HfSiO4 (I41/amd), N on O's site, charge +3, spin 1, about C1 symmetry, nucleus: N with 1 O at 1.29 Å and 2 Hf at 2.52 to 2.89 Å, part of the defect and with the most spin
functional: hybrid DFT (HSE06)
remark: this charge is never the stable one; a lower, rearranged state exists
p-projected spin magnetization within the atom's PAW sphere: 1.041 electrons

single aluminum adatom on the silicon (100)-(2×1) surface with one hydrogen atom bonded to every dimer atom
functional: r2SCAN+rVV10
remark: this method missed its lab check on barriers; may depend on the cell and k-mesh
Ed (hopping, easiest direction): 0.087 eV

α-quartz silicon dioxide, Ag_Si center
functional: r2SCAN with HSE06 band edges
remark: less sure for a partly filled d or f shell; the host's gap may be too narrow
(2+/0) transition level above the valence band: 1.16 eV
(2+/0) transition level below the conduction band: 6.63 eV
(0/1−) acceptor level above the valence band: 2.70 eV
(0/1−) acceptor level below the conduction band: 5.09 eV

gas-phase dissociative ionization e⁻ + Si(CH2SiMe3)F3 → SiF3 + CH2SiMe3⁺ (rearranged) + 2 e⁻
functional: ωB97M-V//ωB97X-D3(BJ)
remark: not checked against measurements
thermodynamic energy threshold E_thr at 0 K: 10.84 eV